First-principles data

| crystal | space group | system | functional | remark | result |
|---|---|---|---|---|---|
| the gas-phase dissociative ionization e⁻ + NCO → CO⁺ + N + 2 e⁻ | - | parent molecule: the neutral radical of the isocyanato ligand | r²SCAN-D4//ωB97X-D3(BJ) | not checked against measurements | thermodynamic threshold energy at 0 K 16.71 eV |
| orthorhombic (Pca2_1) Hf0.5Zr0.5O2(001) ferroelectric capacitor with W(110) electrodes at zero bias | - | 10 cation layers thick, ordered alloy, bcc W strained to match the film, abrupt interfaces, single domain, polarization referenced to cubic fluorite | TASK on r²SCAN+rVV10 geometries | the same calculation in HSE06 missed its lab check | electron Schottky barrier height with polarization pointing away from the interface 1.86 eV; electron SBH at the interface on the head side of the polarization vector 2.28 eV; hole Schottky barrier height with polarization pointing away from the interface 3.48 eV; hole injection barrier at the electrode to which the polarization points 3.06 eV |
| the gas-phase dissociation TeMeBr → TeBr + CH3 | - | - | CCSD(T)//ωB97X-D3(BJ) | not checked against measurements | bond dissociation energy at 0 K 2.18 eV |
| a-SiO2 (1 OH per 6 Si, Si36O75H6 supercell) | - | reaction Si-OH + H2O → Si-OH + H2O of one molecule with one Si-OH bond, cleavage of one 1.62 Å bond chosen for a low-lying transition state, between an attacked Si bonded to 4 O and a leaving O bonded to 1 H and 1 Si with a bond angle of 114° | r²SCAN+rVV10 | the glass is a bond-switching model; an exchange, so it measures only a rearrangement of the glass | ZPE correction to the reaction energy (relative to the free gas and the empty glass, by-product removed to the gas phase) -0.01 eV |
| InGaZnO4 | P2/m | cobalt-for-gallium substitution, ordered-cation model, ground-state structure for each q | r2SCAN | the supercell may bias an open shell's anisotropy; not checked against measurements | lowest principal value of the force dipole tensor at defect charge q = 0 (positive when it dilates the crystal) -0.6 eV; intermediate principal elastic dipole component, charge 0 (sign convention: positive = expansive) 0.4 eV; highest principal component of the elastic dipole tensor, P_max (charge state 0, positive for expansion of the host) 1.0 eV |
| clean (0001) surface of ruthenium | - | N atom (bonded to 2 C and Si, and to Ru of the surface) of intact adsorbed SiMe3(NMe2), θ = 0.99 nm⁻² | PBEsol ΔSCF on r²SCAN+rVV10 geometries | not checked against measurements | N 1s core-level shift vs. N bound to 2 C and Si in gas-phase DMATMS after adding the work function of the adsorbate-free surface 0.72 eV |
| decomposition of surface-bound BHOH to surface-bound BOH and hydrogen adatom on Mo(321) | - | - | RPBE//rev-vdW-DF2 | not checked against measurements | energy of reaction with all species adsorbed separately -0.36 eV |
| AlN(0001), with NH2 on three in four of the top Al atoms and NH3 on the rest | - | dicarbonyl(cyclopentadienyl)(ethyl)ruthenium adsorbed, 1.00 nm² cell, gas at 10 Pa | transition-state theory on ωB97M-V//r²SCAN+rVV10 | not checked against measurements; the polar slab has an unscreened field | log10 of the equilibrium fractional coverage by the intact molecule at 250 °C, ignoring reactions -7.8 |
| wurtzite GaN with In on 33.3% of the cation sites | - | (0001) film at +2% biaxial strain, one quasi-random Ga32In16N48 cell | r²SCAN+rVV10 | not checked against measurements | κ⊥ (static, perpendicular to c, fixed strain) 11.41; static dielectric constant parallel to c at constant strain, ε∥^S 12.27 |
| loss of one H atom from adsorbed Ti(CH3)(NH2)Cl3 to the N/Ti-terminated TiN(100) surface, leaving Ti(CH3)(NH)Cl3* and H* | - | - | RPBE//rev-vdW-DF2 | this method puts whole depositions too far uphill | energy of reaction with all species adsorbed separately 0.84 eV |
| Pd2Si | P-62m | F migration by the interstitial mechanism, at the highest saddle for diffusion in three dimensions, F next to 1 Si | r2SCAN | - | lower local-mode energy ħω_⊥ of fluorine transverse to the path (frozen host) 41 meV; upper local-mode energy ħω_⊥ of fluorine transverse to the path (frozen host) 63 meV |
| In-substituted wurtzite AlN (8.33% cation-site substitution) | - | (0001)-oriented film at -2% biaxial strain, single Al44In4N48 special quasirandom structure | LDA | the same calculation in r2SCAN+rVV10 missed its lab check | in-plane optical dielectric constant (perpendicular to c) 4.60; ion-clamped dielectric constant parallel to c 4.88 |